Calculated properties

moschelite (mercurous iodide) by r2SCAN+rVV10 => computed lowest direct bandgap including spin-orbit interaction 2.05 eV
Pb₃OSeS in P2₁/m by r2SCAN+rVV10 => computed lowest direct bandgap including spin-orbit interaction 1.20 eV